Computed values

transition-state theory on HSE06-D3(BJ)//r²SCAN+rVV10 predicts that the reaction SiHCl3(g) → SiHCl2* + Cl* (dissociative adsorption) at the two atoms of one dimer (bare Si and bare Si) on Si(001)-(2×1) with all other surface sites capped by Cl (2.36 nm² surface cell) (remark: r2SCAN+rVV10 missed its lab check on barriers) has a log10 of the rate constant of crossing the barrier in s⁻¹ (from the adsorbed state, 800 °C) of 10.9 and a log10 of the rate constant of crossing the barrier in s⁻¹ (from the adsorbed state, 1000 °C) of 11.1.